Simulation summary

Within optB86b-vdW, W6MoN7 in P-6m2 ((11-20) in-plane biaxial strain of +3%) is found to have an electronic density of states near the Fermi level (within about 0.4 eV) of 0.552 states/eV per atom.
Within GGA-PBEsol, NiPtCd2Al8 in P2/m is found to have an electronic density of states near the Fermi level (within about 0.4 eV) of 0.309 states/eV per atom.
AuAlS2 in P4/mmm ((010) in-plane biaxial strain of -1%) was studied in rev-vdW-DF2, where its electronic density of states near the Fermi level (within about 0.4 eV) equals 0.317 states/eV per atom, its strain energy equals 1.857 meV/atom and its mean in-plane stress σ_∥ (positive = tensile) equals -1.573 GPa.
Within optB88-vdW, Fe2AsBr in P-6m2 (AFM stacking of FM (10-10) layers) is found to have an electronic density of states near the Fermi level (within about 0.4 eV) of 0.697 states/eV per atom and a highest spin magnetic moment among all atomic sites of 2.404 μB.
Within LDA, TaMo3S8 in P-6m2 (+4.5% uniaxial strain along [0001]) is found to have an electronic density of states near the Fermi level (within about 0.4 eV) of 0.174 states/eV per atom.
Co2Si in Fm-3m (spin-unpolarized) was studied in r²SCAN (remark: doubtful), where its electronic density of states near the Fermi level (within about 0.4 eV) equals 1.152 states/eV per atom.
Within LAK, polarite (BiPd) (uniaxial [100] strain of +1.5%) is found to have an electronic density of states near the Fermi level (within about 0.4 eV) of 0.443 states/eV per atom.
Within SCAN, Ta2Al3C4 in P63/mmc (10 GPa) is found to have an electronic density of states near the Fermi level (within about 0.4 eV) of 0.124 states/eV per atom.
Co3Ni2Si10 in R-3m was studied in GGA-PBE, where its electronic density of states near the Fermi level (within about 0.4 eV) equals 0.247 states/eV per atom.
Within GGA-PBEsol, Na2V3S6Te in P-62m is found to have an electronic density of states near the Fermi level (within about 0.4 eV) of 0.402 states/eV per atom.
Within r²SCAN, La3FeAl2O9 in P4/mmm is found to have an electronic density of states near the Fermi level (within about 0.4 eV) of 0.169 states/eV per atom and a spin polarization near E_F of -55.67 %.
Within r²SCAN, NiCu2O4 in I41/a is found to have an electronic density of states near the Fermi level (within about 0.4 eV) of 0.448 states/eV per atom.
Within GGA-PBE, Co3NiSi8 in C2/m (+2% [100] uniaxial strain, lateral dimensions fixed) is found to have an electronic density of states near the Fermi level (within about 0.4 eV) of 0.288 states/eV per atom, a strain energy of 4.589 meV/atom and a σ (uniaxial, tension positive) of 5.705 GPa.
beta-Cu2P2O7 in C2/m (on the lattice of Mn2P2O7) was studied in r²SCAN, where its electronic density of states near the Fermi level (within about 0.4 eV) equals 0.179 states/eV per atom, its spin polarization near E_F equals -95.42 % and its highest spin magnetic moment among all atomic sites equals 0.726 μB.
Within r2SCAN+rVV10, NbMo3S7Se in Pm (+3% biaxial (001) strain at constant perpendicular cell length) is found to have an electronic density of states near the Fermi level (within about 0.4 eV) of 0.262 states/eV per atom.
AgCuAs2S2 in Pmn21 was studied in GGA-PBE, where its electronic density of states near the Fermi level (within about 0.4 eV) equals 0.097 states/eV per atom.